When Ni(NH3)2Br2 (C2/m) is calculated with r2SCAN+rVV10, the net magnetic moment is 0.00 μB/atom. When heterogenite (cobalt oxyhydroxide) (R-3m, no. 166) is calculated with r2SCAN, the shear modulus is 78 GPa and the Young's modulus is 211 GPa. When tetragonal MgBaCl4 (I4_1/a, no. 88) is calculated with r2SCAN+rVV10, the net magnetic moment is 0.00 μB/atom. When hexagonal Be2Fe3Ge (P6/mmm, no. 191) is calculated with r2SCAN (remark: the magnetic order is undecided), the net magnetic moment is 0.93 μB/atom. When triclinic Co4O11As2 (P-1, no. 2) is calculated with r2SCAN+U, the largest atomic moment is 2.78 μB, the magnetisation is 0.00 T and the lead of parallel spins over the best other order is -226 meV per magnetic atom. We ran r2SCAN on orthorhombic IrOs2Hf3Ge3 (Ima2, no. 46) and found that its spin polarisation of the current, negative for the minority spin is 0.0 %. When orthorhombic CmPt (Pnma, no. 62) is calculated with r2SCAN, the largest atomic moment is 6.80 μB, the magnetisation is 0.00 T, the size of the spin polarisation at Fermi level is 0.0 % and the lead of parallel spins over the best other order is -15 meV per magnetic atom. We ran PBE on tetragonal AlMnLi2Te4 (I-4, no. 82) and found that its volume is 30.5 Å³/atom.